First-principles data

formula	system	method	remark	lower limit of log10 of the uptake rate on TiN(100) over that on SiO2 at 250 °C	lower limit of log10 of the uptake rate on TiN(100) over that on SiO2 at 350 °C	upper limit of log10 of the uptake rate on TiN(100) over that on SiO2 at 250 °C	upper limit of log10 of the uptake rate on TiN(100) over that on SiO2 at 350 °C
bare TiN(100) versus amorphous SiO2 with 4.1 OH per nm²	initial uptake of tricarbonyl(trimethylenemethane)ruthenium after the inhibitor butylamine (100 Pa; a full layer wherever it stays), precursor at 10 Pa	transition-state theory on rev-vdW-DF2//r2SCAN+rVV10 (no better than guessing on published processes)	this method missed its lab check on sticking probabilities; first steps on ideal surfaces, not a film's selectivity; one patch of a glass that a learned potential made; the limits are for a further step that takes 1 s or no time; the reference surface relaxed to a lower form; the slab has a lower form; this approach missed its lab check on selectivity; uptake on TiN(100) may be too low	-35.3	-29.7	-32.9	-25.7